crystal	system	functional	remark	result
bare Ru(0001)	C atom (in C4H10AlO; bonded to 3 H and C; one of 2 alike) of reacted AlMe2(OiPr) (split into C4H10AlO (on Ru) and CH3 (on Ru)), coverage 0.99 per nm²	r2SCAN on r2SCAN+rVV10 geometries	other products may be lower	initial-state Bader charge of C (no core hole) 0.05 e
AlN (10-10) face with all top aluminum sites singly occupied by NH2 and all top nitrogen sites singly occupied by hydrogen	C atom (in CH3Al; bonded to 3 H and Al) of the adsorbed product of the step N-H* + N-AlMe2* → (N)2AlMe* + CH4 (earlier: AlMe3 monomer binds at N-H and loses Me as CH4), θ = 1.08 nm⁻²	r2SCAN on r2SCAN+rVV10 geometries	the product may have lower forms	initial-state Bader charge of C (no core hole) -0.68 e; final-state Bader charge of C, including the core-hole charge -1.35 e; increase in the adsorbate's Bader electron population with the core hole (an overestimate of the charge transfer) 0.15